[ωB97M-V without VV10//ωB97X-D3(BJ)] gaseous PS2, name: phosphorus disulfide (remark: not checked against measurements): rotationally averaged electronic polarisability in the static limit = 10.6 Å3
[r2SCAN ΔSCF on r2SCAN+rVV10 geometries] hydroxylated wurtzite ZnO(0001) (5.6 bridging OH/nm²), Mo atom (bonded to 2 O and 2 Cl, and to O of the surface) of intact adsorbed MoO2Cl2, 0.92 nm⁻² coverage (remark: its lab check passed, but had no case like this; the slab has an unscreened polarization field; partly dissociated, with a bond stretched by over 18%; the slab's own field lowers the top's lines by roughly 0.2 eV against the substrate's; its calibration, in a metal, may not carry over; a bond of the surface opens; less sure, as electrons probably drifted into a level that the hole pulls down; functionals disagree widely; less sure for a transition metal in a compound): molybdenum 3d5/2 ionisation energy referred to the adsorbate-free surface's vacuum level after calibration against a single measured line = 235.39 eV
[r2SCAN+rVV10//rev-vdW-DF2] reaction Rh(cod)(Cp)* → Rh(cod)* + (Cp)* on Rh(111) precovered with 3.8 NH per nm², 1.57 nm² cell, cod: 1,5-cyclooctadiene (remark: the same calculation in rev-vdW-DF2 missed its lab check on clean surfaces' barriers; any barrier to entering the layer is left out; only an estimate, as no saddle converged; the slab's lower magnetic state isn't used): apparent activation barrier, referenced to the gas-phase reactant = -0.48 eV
[HSE06 ΔSCF] Al2O3/GaAs(001) stack (Ga-terminated substrate), O atom (bonded to 3 Al at 1.75 to 1.87 Å; 1.9 Å into the amorphous Al2O3 from the interface) in a stack (remark: atoms' shifts narrowly missed their lab check; one small model of the interface): ΔEB(O 1s) referenced to the average line position inside the a-Al2O3 layer = 0.43 eV
[LAK on r2SCAN geometries] amorphous In-Ga-Zn oxide (In:Ga:Zn = 5:1:3), In atom (neighbours O at 2.10, 2.13, 2.16, 2.17 and 2.37 Å; nearest metal Zn at 3.14 Å; 4.16 Å from the defect) at an O vacancy (charge +1; the missing O was bonded to 3 In and 1 Zn; nearest metals Zn at 1.8 Å, In at 2.1 Å, In at 2.2 Å, In at 2.8 Å and Zn at 3.0 Å) (remark: a learned potential made the glass; it may ionize in a larger cell; this form is never the stable one in HSE06): s-projected atomic spin population (PAW sphere) = 0.005 electrons, spin-up minus spin-down p occupancy of the atom's PAW sphere = 0.001 electrons, net spin of d character in the atom's projector augmented-wave sphere = 0.000 electrons
[HSE06 on r2SCAN geometries] Ga-site-doped GaN (P63mc, [Si]/([Si]+[Ga]) = 2.78%, N_Si = 1.2×10²¹ cm⁻³), neutral dopants arranged periodically, fixed undoped r2SCAN cell, without spin-orbit interaction (remark: not checked against measurements): relative band velocity at EF (doped/undoped, with the dopant-array band-folding correction) = 1.01, unfolded-band spectral weight at kF = 98 %, Si character of the band at the Fermi surface = 0.8 %, fraction of the band on the replaced host atom prior to doping, at the Fermi surface = 1.0 %
[ωB97M-V/SMD//B3LYP-D4 with 12 explicit outer waters] reaction [VO2(OH)2]⁻ + HF ⇌ [VO2F(OH)]⁻ + H2O in aqueous solution (remark: not checked against measurements, and ωB97M-V/SMD's mean absolute error on binding constants is 1.8 log units): common logarithm of the reaction equilibrium constant at 25 °C = 4.2, standard molar Gibbs energy of reaction at 25 °C = -24.1 kJ mol⁻¹
[PBE0-D3(BJ) on r2SCAN+rVV10 geometries] borophosphosilicate glass with three B and two P to 14 Si (modelled as Si28B6P4O75), reaction P=O + HF → P(F)-OH of one molecule with one P=O bond, at one 1.45 Å bond picked as typical, with the attacked P bonded to O at 1.45, O at 1.57, O at 1.57 and O at 1.58 Å, and the double bond's O to P at 1.45 Å, the 1st of 2 such (remark: barely checked against measurements; the glass is a bond-switching model; probably about 0.2 eV too low, to judge by coupled cluster on molecules): transition-state energy relative to the gas-phase molecule and pristine glass = 0.46 eV, energy barrier relative to the most stable pre-reaction complex at the bond = 1.06 eV
[DFT-r2SCAN] polar Pca2₁ HfO2 containing Fe on 18.8% of cation sites together with compensating O-site vacancies on 4.69% of O sites, fully relaxed (zero stress), one Hf26Fe6O61 SQS realization, single ferroelectric domain, Voigt axes 1 ∥ long lattice vector and 3 ∥ P counted from fluorite (remark: not checked against measurements): C11 = 272 GPa, C22 = 352 GPa, C33 = 355 GPa, C23 = 110 GPa, C13 = 73 GPa, C12 = 100 GPa
[DFT-r2SCAN] amorphous In-Ga-Zn oxide (In:Ga:Zn = 4:1:1), In atom (bonded to 6 O; 3.81 Å from the defect) at an O vacancy (charge +2; the missing O was bonded to 3 In and 1 Zn; nearest metals In at 2.4 Å, In at 2.6 Å, Zn at 2.6 Å, In at 2.7 Å and In at 3.3 Å) (remark: not checked against measurements; a learned potential made the glass; without the cell's charged background, about 0.2 eV higher per unit of positive charge; with the core hole its sign may differ): In 1s binding energy shift without final-state effects, relative to the In average in the defect-free film = -0.40 eV, In 1s binding energy shift without final-state effects, relative to the same atom in the absence of the defect = -0.24 eV
[HSE06 ΔSCF on r2SCAN+rVV10 geometries] β-Si3N4(0001) surface with 6.0 NH2 and 6.0 NH groups per nm², C atom (in C3H9AlNO; bonded to 3 H and C; one of 2 alike) of the adsorbed product of the step N-AlMe(OiPr)* + NH3 → N-Al(NH2)(OiPr)* + CH4 (earlier: AlMe2(OiPr) monomer binds at N-H and loses Me as CH4), 0.67 nm⁻² coverage (remark: its lab check passed, but had no case like this; the product may have lower forms): carbon 1s ionisation energy referred to the adsorbate-free surface's vacuum level after calibration against a single measured line = 288.78 eV
[DFT-r2SCAN] amorphous InGaZnO_x (In/Ga/Zn molar ratio 3/2/1), O atom (bonded to 1 In and 2 Ga; 3.64 Å from the defect) at interstitial H (charge -1; as a hydroxyl; nearest metals Zn at 2.3 Å, Ga at 2.5 Å, In at 2.7 Å, In at 2.7 Å and In at 2.7 Å) (remark: not checked against measurements; a learned potential made the glass; it may ionize in a larger cell; metals trap two of the electrons, and in HSE06 such forms are almost never as stable as charge +1; includes a lasting rearrangement of the glass; without the cell's charged background, about 0.2 eV higher per unit of positive charge; with the core hole its sign may differ): O 1s binding energy shift without final-state effects, relative to the O average in the defect-free film = -0.13 eV, O 1s binding energy shift without final-state effects, relative to the same atom in the absence of the defect = 0.03 eV